Computed values

Compound  Space group  Case  Theory  Remark  m_e* [m_0]  expt.
B2 S4 Sr1  No. 87  -  PBEsol  -  0.44  -
Al1 Cl2 Ge8 H19 N2  No. 4  -  HSE06+D3  -  1.61  -
tetragonal WO3  P4/ncc  +1.5% uniaxial strain along [001], other dimensions held  PBEsol  doubtful  0.26  unstrained WO3 (P21/c): electron mass = 0.9 m_e (298 K, approximate value)
C3H3BrO2  No. 36  at 3 GPa  OFR2  doubtful  3.00  -
Ga1 In1 S2 Se1  No. 8  -  r²SCAN  -  0.20  -
Mg1 Sc2 Se2 Te2  No. 5  on the lattice of MgAl2Se2Te2  r²SCAN  -  1.42  -
C4H4I2ZnN2  No. 74  at 3 GPa  HSE06+D3(BJ)  -  1.05  -
Al2GeS  I-42d  -  HSE06  -  0.32  -
C14H10In2Cl4O4  No. 2  -  r2SCAN+D4  doubtful  3.93  -
La3 Lu1 O9 Y2  No. 156  -2.25% biaxial strain in the (10-10) plane, other dimensions held  SG4  -  1.90  -
BaFCl  P4/nmm  -  WC  -  0.54  -
corundum-type In2O3  R-3c  +1.5% shear strain between [0001] and [1-100]  PBEsol  doubtful: the differences between the cells may be largely numerical noise or rounding  0.15  unstrained In2O3 (Ia-3): electron mass = 0.3 m_e (crystalline)